DFT results

CaPtAuAl2 (P4/nmm), neutral aluminum monovacancy (VAl) (5-fold site), 30-atom supercell, referenced to the pure elements; PET-OMat-S (machine-learned potential); formation energy 1.3 eV
Y5Ru2Au (Fmmm), neutral ruthenium monovacancy (VRu) (site 1 of 2), 32-atom supercell, referenced to the pure elements; DFT-r2SCAN; formation energy 1.2 eV
Sn3Ge13 (Cm), neutral Ge vacancy (site 4 of 9), 32-atom cell, Sn-rich; N12 (remark: doubtful: it includes the strain energy of another functional's geometry); formation energy 2.3 eV
SrMg9Y2 (R-3m), neutral antisite magnesium on the yttrium sublattice (MgY), 48-atom supercell, referenced to the pure elements; DFT-HSE06 (remark: doubtful: it includes the strain energy of another functional's geometry); formation energy 0.4 eV
Mg2Zn3Se3Te2 (Cm), neutral antisite tellurium on the selenium sublattice (TeSe) (site 3 of 3), 30-atom supercell, referenced to the pure elements; DFT-PBEsol; formation energy 0.9 eV
CaLa2SnN (P4/mmm), neutral tin monovacancy (VSn), 30-atom supercell, referenced to the pure elements; DFT-HSE06 (remark: doubtful: it includes the strain energy of another functional's geometry); formation energy 4.3 eV
La2RhNi8Al (Cmmm), neutral nickel monovacancy (VNi) (next to 1 Al, 3 La, 7 Ni and 1 Rh), 36-atom supercell, referenced to the pure elements; DFT-r2SCAN; formation energy 0.9 eV
Cd3Zn3TeS3Se2 (Cm), neutral sulfur monovacancy (VS) (site 3 of 3), 36-atom supercell, referenced to the pure elements; MACE-MPA-0+D3(BJ) (machine-learned potential); formation energy 2.6 eV
SnSi6Ge7 (Cm), neutral germanium monovacancy (VGe) (site 4 of 7), 42-atom supercell, referenced to the pure elements; DFT-HSE06 (remark: doubtful: it includes the strain energy of another functional's geometry); formation energy 2.5 eV
In2GaAl3Sb6 (P-4m2), neutral antimony monovacancy (VSb) (site 1 of 3), 24-atom supercell, referenced to the pure elements; WC (remark: doubtful: it includes the strain energy of another functional's geometry); formation energy 2.5 eV
Ir2RhCo4Ni (P4/mmm), neutral antisite rhodium on the nickel sublattice (RhNi), 32-atom supercell, referenced to the pure elements; MACE-MPA-0 (machine-learned potential); formation energy 0.0 eV
Nb11Mo (C2/m), neutral Nb vacancy (site 4 of 5), 36-atom cell, Mo-rich; DFT-r2SCAN; formation energy 3.2 eV
Cd8S3Se5 (P3m1), neutral cadmium monovacancy (VCd) (site 1 of 8), 48-atom supercell, referenced to the pure elements; r2SCAN+D3(BJ)-ATM (remark: doubtful: it includes the strain energy of another functional's geometry); formation energy 4.4 eV
In3Al2AsSb4 (C2), neutral indium monovacancy (VIn) (next to 4 Sb), 30-atom supercell, referenced to the pure elements; N12 (remark: doubtful: it includes the strain energy of another functional's geometry); formation energy 2.5 eV
Fe15Pd (Pm-3m), neutral Pd-on-Fe antisite (site 1 of 4), 32-atom cell, Fe-rich; PET-OMat-S (machine-learned potential); formation energy 0.3 eV
HgZn7S8 (Cm), neutral interstitial copper (Cu_i), 32-atom supercell, referenced to the pure elements; PBEsol+D3 (remark: doubtful: it includes the strain energy of another functional's geometry); formation energy 2.1 eV
CdHg5STe5 (Cm), neutral native cadmium interstitial (Cd_i), 36-atom supercell, referenced to the pure elements; PET-MAD-S 1.6 (machine-learned potential) (remark: doubtful: a label or description may not fit the structure that was computed); formation energy 0.5 eV
Zr2TiRh3 (Immm), neutral native zirconium interstitial (Zr_i), 36-atom supercell, referenced to the pure elements; r2SCAN+rVV10 (remark: doubtful: it includes the strain energy of another functional's geometry); formation energy 4.3 eV
VCrMnSi (F-43m), neutral vanadium monovacancy (v_V), 32-atom supercell, referenced to the pure elements; DFT-PBEsol; formation energy 2.6 eV
Y3ScO (Pm-3m), neutral scandium monovacancy (VSc), 35-atom supercell, referenced to the pure elements; DFT-PBEsol; formation energy 1.5 eV
KBaHgSb (F-43m), neutral Ba vacancy, 32-atom cell, from the pure elements; DFT-HSE06 (remark: doubtful: it includes the strain energy of another functional's geometry); formation energy 3.3 eV
gallium monosulfide (Pnnm), neutral gallium monovacancy (VGa), 64-atom supercell, S-rich conditions; DFT-HSE06 (remark: doubtful: it includes the strain energy of another functional's geometry); formation energy 2.2 eV
Nb5Ru3 (P4/mmm), neutral antisite niobium on the ruthenium sublattice (NbRu) (site 1 of 2), 32-atom supercell, Ru-rich conditions; DFT-HSE06 (remark: doubtful: it includes the strain energy of another functional's geometry); formation energy 0.1 eV
AgGa7 (Fm-3m), neutral Ag-on-Ga antisite (next to 2 Ag and 10 Ga), 32-atom cell, Ga-rich; DFT-HSE06 (remark: doubtful: it includes the strain energy of another functional's geometry); formation energy -0.8 eV